Simulation summary

crystal	system	functional	remark	⁶⁷Zn quadrupolar coupling constant C_Q [MHz]
amorphous InGaZnO4 (cooled at 270 K/ps)	Zn atom (bonded to 4 O at 1.89 to 2.15 Å), defect-free, quenched sample 6	r²SCAN with semicore states	such values missed their lab check; a learned potential made the glass	-30.5